Simulation summary

Formula; System; Theory; Remark; Binding energy (positive = bound) relative to interstitial H located 8.4 Å into the Si, with the Fermi level at the Si valence band maximum [eV]; Binding energy relative to interstitial H at a depth of 8.4 Å in the Si (positive if bound) with the Fermi level at Si midgap [eV]
N_Si–H complex near the Si(001)/Si2N2O interface; z = 3.9 Å into Si, with z = 0 at interface 1; r2SCAN; "one site in one model; an unsure charge correction; not checked against measurements"; 3.24; 3.24